Simulation summary

GGA-PBEsol gives the AuCsSe$_{3}$ (001) surface (C2/c) (14.1 Å thick) an E$_{vac}$ − E$_{VBM}$ of 4.77 eV. r2SCAN+D3(BJ)-ATM gives the BaLi$_{2}$Sb$_{2}$Sr (11$\bar{2}$0) surface (P$\bar{3}$m1) (4.8 Å thick) an E$_{vac}$ − E$_{VBM}$ of 3.22 eV.